Calculated properties

We ran HSE06 on SrHo2S4 (Pnma) (remark: 4f levels left out) and found that its theoretical E_gap is 2.70 eV.